Calculated properties

When a Si dangling bond (backed by three Si, a centre of the Pb family) near the interface of Si(001)/SiO<sub>2</sub> interface, model 2 (1.1 Å into the Si from interface 1, total charge 0, reaction: Si-H → bare Si + H in a nearby bond) is calculated with HISS (remark: one path at one site in one model; the same calculation in HSE06 missed its lab check), the activation energy of the forward reaction is 2.94 eV, the E<sub>TS</sub> − E<sub>FS</sub> is 0.79 eV and the E<sub>FS</sub> − E<sub>IS</sub> is 2.14 eV.